First-principles data

- the reaction Ru(hfac)2(CO)2* → Ru(CF3C(O)CC(CF3)O)(hfac)(CO)2* + H* on Ru(0001) precovered with 3.8 NH per nm², 1.59 nm² cell, hfac: hexafluoroacetylacetonate: optB88-vdW//rev-vdW-DF2 (remark: the same calculation in rev-vdW-DF2 missed its lab check on clean surfaces' barriers) activation barrier from the adsorbed reactant 0.92 eV, energy of the transition state less that on the clean surface, both relative to the gas 0.21 eV
- GaF3 (01-12) facet at its site of sixfold coordination, reaction Ga* + 3 F* + HBr(g) → Ga vacancy + GaF2Br(g) + HF(g) at a top Ga atom (originally bonded to 6 F), 2.01 nm² cell: ωB97M-V//r2SCAN+rVV10 (remark: r2SCAN+rVV10 missed its lab check on which materials etch) overall reaction energy per atom removed 3.81 eV
- SiH3/PtSi(011) (b < a < c setting, Si-terminated) with 10.1 F/nm² preadsorbed, 1.58 nm² cell: RPBE//rev-vdW-DF2 (remark: the same calculation in rev-vdW-DF2 missed its lab check on clean surfaces; the surface itself rearranges; the layer rearranges into a lower form than its reference; an adsorbed state may be short-lived; may include a further rebuilding of the surface) formation energy (against SiH4(g) and H2(g)) 0.36 eV, change in adsorption energy from the clean surface (positive if weaker) 0.95 eV
- OH-terminated a-Ta2O5 (rearranged) after substitution of Br for 0.8 OH per nm², 1.27 nm² cell: r2SCAN+rVV10 (remark: from a provisional projection; one patch of a glass that a learned potential made; the starting surface has a lower form) mean Br-Ta ICOHP (added Br bonded to 1 Ta) -3.57 eV, mean Br-Ta bond order ICOBI (added Br bonded to 1 Ta) 0.63
- Y/P co-substituted anatase TiO2 with 1 Y and 1 P on the Ti sublattice per 16 f.u., lowest arrangement found, stress-free, space group Pm: HSE06 on r2SCAN+rVV10 geometries (remark: not checked against measurements) calculated band gap 3.65 eV
- SiO2(101) (α-cristobalite, 4.9 single silanols/nm²), band of the Si-O stretch of OH bonded to Si (one mode per cell) at the reacting site after the step O-H* + RuCp2 → O-Ru(C5H5)* + CpH, 1.6 nm² cell: r2SCAN+rVV10 (remark: the product may have lower forms) mean length of the stretching bonds 1.627 Å, Cartesian force constant between the bond's two atoms (along the bond) 26.4 eV/Å²
- monoclinic HfO2, defect pair of a scandium atom occupying a hafnium lattice site and a magnesium atom occupying a hafnium lattice site, charge 0, spin 1/2, about C1 symmetry, nucleus: Sc with 7 O at 2.10 to 2.28 Å, part of the defect, 2.28 Å from the atom with the most spin: PBEsol on HSE06 geometries net spin on the atom (in its Voronoi cell) -0.004 electrons
- cubic Y2O3 [Ia-3, #206], defect pair of hydrogen at an interstitial site and a germanium atom occupying an yttrium lattice site, charge +2, on the Y site with 6 O at 2.25 to 2.33 Å: DFT-r2SCAN (remark: such values missed their lab check) initial-state O 1s binding-energy shift from the perfect crystal (one atom 3.8 Å from the defect's centre, the 2nd highest in value of 3 sorts there) 0.50 eV, initial-state O 1s binding-energy shift from the perfect crystal (one atom 3.8 Å from the defect's centre, the highest in value of 3 sorts there) 1.58 eV, initial-state O 1s binding-energy shift from the perfect crystal (one atom 3.9 Å from the defect's centre) 0.53 eV
- non-crystalline Ga-Zn oxide of metal composition Ga:Zn = 5:1, Ga atom (neighbours O at 1.80, 1.81 and 1.82 Å; H at 1.66 Å; nearest metal Ga at 3.06 Å; 1.66 Å from the defect) at an O vacancy holding one H (charge +1; as H on metal; the missing O was bonded to 3 Ga and 1 Zn; nearest metals Ga at 1.7 Å, Ga at 2.1 Å, Ga at 2.3 Å, Zn at 2.8 Å and Ga at 3.5 Å): DFT-r2SCAN (remark: not checked against measurements; a learned potential made the glass; without the cell's charged background, about 0.2 eV higher per unit of positive charge; with the core hole its sign may differ) initial-state Ga 1s binding-energy shift (relative to its element's mean in the defect-free film) 0.43 eV, initial-state Ga 1s binding-energy shift (relative to the same atom without the defect) 0.37 eV
- a single Co adatom on Cu(111) with Sn in a quarter of its top layer: r2SCAN+rVV10 (remark: the added element's arrangement is assumed) distance to the nearest Cu atom (at the easiest hop's saddle) 2.24 Å, height above the clean surface's outermost atom (at the easiest hop's saddle) 1.29 Å, Bader charge (at the easiest hop's saddle) 0.24 e, magnitude of its Hirshfeld spin moment (at the easiest hop's saddle) 2.05 μB
- polar orthorhombic (Pca21) HfO2 with Sc on 12.5% of the cation sites and W on 6.25% of the cation sites, stress-free, one quasi-random Hf26Sc4W2O64 cell, uniform polarization reversal through the tetragonal structure: r2SCAN+rVV10 (remark: not checked against measurements; the tetragonal structure is distorted) switching barrier 51.9 meV per formula unit, energy of the reversed state relative to the start, with the dopants left in place 0.4 meV per formula unit, spontaneous polarization (half the charge switched along c) 51.5 μC/cm²
- NiSi2 (nickel silicide) [Fm-3m, #225], iridium atom occupying a nickel lattice site: RPBE on r2SCAN geometries (remark: not checked against measurements) solution energy (against bulk Ir and bulk Ni) -0.70 eV
- wurtzite AlN [P63mc], Mg on Al's site next to interstitial H, charge 0, Cs symmetry, atom: the defect's H, with 1 N as neighbours: DFT-r2SCAN on-site force constant (stiffest axis, with all other atoms held) 36.6 eV/Å², on-site force constant (middle axis, with all other atoms held) 3.48 eV/Å², on-site force constant (softest axis, with all other atoms held) 3.38 eV/Å², harmonic zero-point energy with H less that with D 89 meV
- a-InGaZnO4 (6.9 OH/nm²), band of the Al-O stretch of O bonded to Al, Ga and In (mixed with the In-O stretch of O bonded to Al, Ga and In; the lower in wavenumber of 2 such; one mode per cell) at the reacting site after the step O-H* + O-AlMe2* → (O)2AlMe* + CH4 (earlier: AlMe3 monomer binds at O-H and loses Me as CH4), 1.2 nm² cell: rev-vdW-DF2 (remark: not checked against measurements; one small patch, and a learned potential made the glass; the product may have lower forms) infrared intensity (per cell, field normal to the surface) 0.1 km/mol
- orthorhombic Hf0.5Zr0.5O2 film between (001)-oriented tungsten electrodes, O atom (bonded to 2 Hf at 2.12 to 2.26 Å and 2 Zr at 2.17 to 2.23 Å; 3.6 Å from the defect's centre; 4.1 Å into the orthorhombic Hf0.5Zr0.5O2 from the electrode's outer plane that the polarization points towards) at interstitial H (1.4 Å outside the electrode's outer plane that the polarization points towards) in a stack: LAK ΔSCF on r2SCAN geometries (remark: atoms' shifts narrowly missed their lab check; one small model of the interface; the shift's zero is unsure by a few tenths of an eV) core-level O 1s binding-energy shift (relative to the mean line 3 to 5.5 Å from the metal in the orthorhombic Hf0.5Zr0.5O2 without the defect) 0.20 eV
- Cu at the coincidence interface of Mo(110) with Ti(0001), one solute atom per 1.05 nm², matched at 15:14 surface cells, rotated by 0.4°, Ti strained by 1.4% and -0.6%: DFT-r2SCAN (remark: not checked against measurements; an idealized interface, with no sites tried inside the Ti; the partner has distorted; may depend strongly on the coverage) segregation energy from a substitutional site in bulk Mo (negative if bound) (most stable site) -1.48 eV
- amorphous In-Ga-Zn-O (In:Ga:Zn = 1:2:1), O atom (bonded to 2 Ga and 1 Zn; 2.64 Å from the defect) at an O vacancy holding one H (charge -1; as H on metal; the missing O was bonded to 1 In and 2 Ga; nearest metals Ga at 1.9 Å, Ga at 1.9 Å, Zn at 3.0 Å, Ga at 3.1 Å and Ga at 3.2 Å): LAK on r2SCAN geometries (remark: such values missed their lab check; a learned potential made the glass; it may ionize in a larger cell; metals trap two of the electrons, and in HSE06 such forms are almost never as stable as charge +1; includes a lasting rearrangement of the glass) quadrupole coupling C_Q of ¹⁷O 4.97 MHz
- freestanding (011)-oriented ZrO2 thin film 8 cation layers thick, cut from the ferroelectric orthorhombic Pca2_1 phase, polar axis c, with 1 NH3 taken up on each face per 38 Å² cell: r2SCAN on r2SCAN+rVV10 geometries (remark: not checked against measurements; includes the effect of the field from its faces' net charge; the bare film is only metastable; it may have no barrier to the lower form; only metastable) energy change from the bare film (per NH3 taken up, negative if favorable) -1.153 eV
- partially I-substituted Si(110):H (one H per top Si atom, 9.6 H nm⁻² exchanged for I), 1.25 nm² cell: r2SCAN+rVV10 (remark: a rebuilt layer, which a real surface needn't reach; this method missed its lab check on level shifts) highest occupied level of the slab's upper half (relative to vacuum) -5.10 eV, lowest unoccupied level of the slab's upper half (relative to vacuum) -4.32 eV
- splitting of chemisorbed SiFI2 into adsorbed SiFI and an iodine adatom on Si-terminated Mo5Si3(110): harmonic transition-state theory on optB88-vdW//rev-vdW-DF2 (remark: the same calculation in rev-vdW-DF2 missed its lab check on barriers; further bonds break past the saddle) log10 of the forward rate constant in s⁻¹ (200 °C) 11.7, log10 of the forward rate constant in s⁻¹ (300 °C) 11.9, log10 of the forward rate constant in s⁻¹ (400 °C) 12.0, log10 of the backward rate constant in s⁻¹ (300 °C, per site at unit coverages) 3.4
- amorphous In-Ga-Zn-O (In:Ga:Zn = 5:1:6), Zn atom (bonded to 4 O at 1.93 to 1.99 Å), defect-free, quenched sample 6: HSE06 on r2SCAN geometries (remark: such values missed their lab check; a learned potential made the glass) quadrupole coupling C_Q of ⁶⁷Zn 26.7 MHz
- C54-TiSi2(001), restructured from the clean surface, after adsorbing 15.3 N per nm², reaction 1/2 N2(g) → N(surface), 1.57 nm² cell: RPBE//r2SCAN+rVV10 (remark: not checked against measurements; a rebuilt layer, which a real surface needn't reach) mean reaction energy (from zero up to this coverage) -1.01 eV, mean reaction energy (from 11.5 per nm² up to this coverage) -1.02 eV
- hexagonal La2O3, nickel atom occupying a lanthanum lattice site, charge -2, spin 1/2, about C1 symmetry, nucleus: Ni with 3 O at 1.94 to 2.10 Å and 2 La at 3.00 to 3.02 Å, part of the defect and with the most spin: PBEsol on HSE06 geometries (remark: transition-metal guests' couplings missed their lab check; the orbital term is left out, and may be large) axial ⁶¹Ni hyperfine coupling b (A∥ = a + 2b) 69.5 MHz
- amorphous In-Zn oxide (In:Zn = 1:5), Zn atom (bonded to 4 O at 1.96 to 2.04 Å) (the higher in coupling of 2 such), defect-free, quenched sample 3: HSE06 on r2SCAN geometries (remark: such values missed their lab check; a learned potential made the glass) quadrupole coupling C_Q of ⁶⁷Zn 17.5 MHz